Computed values

compound & space group & system & theory & remark & result \\
\hline
reaction MoO2(acac)2* → MoO2(CH3C(O)CC(CH3)O)(acac)* + H* on Mo(110) precovered with 1.1 acac per nm² & - & 1.75 nm² cell, acac: acetylacetonate & harmonic transition-state theory on RPBE//rev-vdW-DF2 & the program warned about an electronic state; the barrier may be far too high, as the path may not begin at the reactant's lowest pose; the search may have missed a lower arrangement of the layer; may be too fast, as any rise to the separated fragments isn't counted & log₁₀ of the forward rate constant k$_f$ (s⁻¹) at 200 °C 7.6; log₁₀ of the forward rate constant k$_f$ (s⁻¹) at 300 °C 8.6; log₁₀ of the forward rate constant k$_f$ (s⁻¹) at 400 °C 9.3 \\
Ir(C2H4)2Cp adsorbed on Ir(211) & - & - & detailed balance with unit sticking on rev-vdW-DF2 & this method missed its lab check on binding energies; an adsorbate's ring lies on the surface, and has nearly left its metal; some starts fell apart, so it may be short-lived & log10 of the thermal desorption rate constant k$_{des}$ in s⁻¹ at 200 °C -34.6; log10 of the thermal desorption rate constant k$_{des}$ in s⁻¹ at 300 °C -25.3; log10 of the thermal desorption rate constant k$_{des}$ in s⁻¹ at 400 °C -18.8 \\
clean In$_{0.5}$Ga$_{0.5}$As(110) surface & - & surface Ga atom (bonded to 2 As, and to O of the adsorbate; 0.8 Å below the adsorbate-free surface's top heavy atom) beside adsorbed atomic O, adsorbed at a surface density of 0.69 × 10¹⁴ per cm² & r²SCAN on r²SCAN+rVV10 geometries & the alloy is an ordered stand-in; a bond of the surface opens & Ga Bader charge (ground state) 0.99 e; net Bader charge of the core-ionized gallium atom, core-hole charge included 1.00 e \\
NiAl & Pm$\bar{3}$m, cubic & Mg randomly substituted for Al, c = 11.8/100 per lattice site, or 24% relative to Al sites only & LDA on PBEsol geometries & - & density of states at the Fermi level 0.46 states/(eV atom) \\
shorted FeCAP made of (001)-oriented Pca21 Hf$_{0.5}$Zr$_{0.5}$O$_2$ and (111)-oriented, nitrogen-terminated TiN electrodes & - & 8 cation planes thick, ordered alloy, rock-salt TiN strained to fit the film, abrupt single-domain model, polarization counted from cubic fluorite, with 1 O removed for each outermost cation at its top interface, polarized away from the top interface & LDA on r²SCAN+rVV10 geometries & not checked against measurements & out-of-plane electric field E$_z$ inside the film (negative if antiparallel to P) 11.4 MV/cm \\
glassy GeSe & - & reaction Ge-Se + HF → Ge-F + H-Se of one molecule with one Ge-Se bond, for cleavage of one representative 2.4 Å bond between the attacked Ge, bound to 2 Se and 2 Ge, and the leaving Se, bridging 2 Ge at 96° & PBE0-D3(BJ) on r²SCAN+rVV10 geometries & a learned potential made the glass & computed E$_g$ (Γ point, unreacted cell without the molecule) 1.97 eV; computed HOMO–LUMO gap of the reactant-complex cell at Γ 1.95 eV \\
H-decorated V_Ga near the Al$_2$O$_3$/GaN(0001) interface & - & in the GaN, 0.8 Å away from interface 1 with Al$_2$O$_3$, gallium face (0001) & HISS & one site in one model; includes a wider rearrangement of the stack; not checked against measurements & E$_{bind}$ of H (isolated-atom reference, positive = stable against loss of the atom), same charge -2 with and without the atom 4.87 eV; energy cost of removing the bound H as a free atom with E$_F$ at the conduction band edge of GaN 3.53 eV \\
AlN & - & nearest-neighbor B$_{Al}$–Ge$_{Al}$ pair, charge 0, spin 1/2, about C1 symmetry, nucleus: N with 3 Al at 1.88 to 1.90 Å and 1 Ge at 1.95 Å, 1.95 Å from the atom with the most spin & HSE06 & this charge is never the stable one & smallest-magnitude principal value of the ¹⁴N hyperfine tensor 28.0 MHz; ¹⁴N A-tensor eigenvalue of intermediate magnitude 28.2 MHz; largest-magnitude principal value of the ¹⁴N hyperfine tensor 37.0 MHz; core-polarization correction to the ¹⁴N Fermi-contact hyperfine coupling -2.26 MHz \\
MgO & - & nearest-neighbor N$_{O}$–H$_{i}$ pair, charge +1, spin 1/2, about Cs symmetry, nucleus: Mg with 1 H at 1.94 Å, 5 O at 1.96 to 2.14 Å and 1 N at 2.29 Å, 2.29 Å from the atom with the most spin, mean of 2 alike & HSE06 & the isotropic part lacks core polarization & ²⁵Mg isotropic hyperfine coupling constant 2.65 MHz; b(²⁵Mg) = (A∥ − a)/2 -0.63 MHz \\
conversion of adsorbed Ti(CH$_3$)Cl$_3$ and adsorbed hydrogen into adsorbed Ti(CH$_3$)Cl$_2$ and adsorbed HCl on Si/Ti-terminated Ti$_5$Si$_3$(0001) & - & - & RPBE//rev-vdW-DF2 & the program warned about an electronic state; probably too high; no saddle, and the path may rise further & energy of the highest point on the proposed path relative to the reactants adsorbed separately 3.62 eV \\
TaSi$_2$ & P6$_2$22, hexagonal & oxygen trapped by the tantalum vacancy, O coordination: 3 Si, incl. E$_f$(V_Ta) vs. elemental Ta, O source: O$_2$ gas & r²SCAN & not checked against measurements & E$_{sol}$ (no ZPE) 1.51 eV; dissolution energy including zero-point vibrational energy 1.54 eV \\
bare β-Ga2O3(010) & - & surface Ga atom (bonded to 3 O, and to N of the adsorbate; 0.1 Å below the adsorbate-free surface's top heavy atom) beside intact adsorbed pyridine, coverage 0.73 per nm² & HSE06 ΔSCF on r²SCAN+rVV10 geometries & its lab check passed, but had no case like this; the surface is metastable, as it has a lower form & Ga 2p3/2 CLS relative to the substrate component -0.13 eV \\
amorphous InZnO_x (In/Zn = 1/5) & - & O atom (bonded to 4 Zn; 3.97 Å from the defect) at interstitial H (charge +1; as a hydroxyl; nearest metals Zn at 2.4 Å, Zn at 2.4 Å, Zn at 2.6 Å, Zn at 2.6 Å and In at 2.7 Å) & HSE06 on r²SCAN geometries & such values missed their lab check; a learned potential made the glass & ¹⁷O quadrupolar coupling constant C_Q 1.58 MHz \\
SiO$_2$(101) (α-cristobalite, 4.9 single silanols/nm²) & - & reaction Si-O-H* + InMe3 → Si-O-InMe2* + CH4 (next cycle's ligand exchange; following O-H* + SiCl4 → O-SiCl3* + HCl and then O-SiCl3* + H2O → O-SiCl2(OH)* + HCl and then O-SiCl2(OH)* + H2O → O-SiCl(OH)2* + HCl and then O-SiCl(OH)2* + H2O → O-Si(OH)3* + HCl; the grafted Si is bonded to one O of the surface), simulation cell of area 1.63 nm² & r²SCAN+rVV10 & this method missed its lab check on barriers & energy barrier relative to the adsorbed reactants 0.64 eV; TS energy relative to isolated reactants -0.26 eV; E$_a$,rev (from adsorbed products) 1.48 eV; effective barrier with desorption included (largest climb from any state to a later one along the reaction path) 0.64 eV \\
luzonite-type Ga$_3$AlAs$_4$ & - & I$_{As}$, ordered alloy & r²SCAN with HSE06 band edges & a further charge may be stable & max. stable charge state q 2 e; lower end of the stable charge-state range 0.00 e \\
Ni(iPr-amd)2 adsorbed on Ni/Si-terminated NiSi(111) precovered with 3.9 CH3 per nm² & - & 1.54 nm² cell, iPr-amd: N,N'-diisopropylacetamidinate & rev-vdW-DF2 & this method missed its lab check on clean surfaces; an adsorbed state may be short-lived; it binds differently on the clean surface & coverage-induced change in adsorption energy from the clean surface (positive if weaker) 2.48 eV \\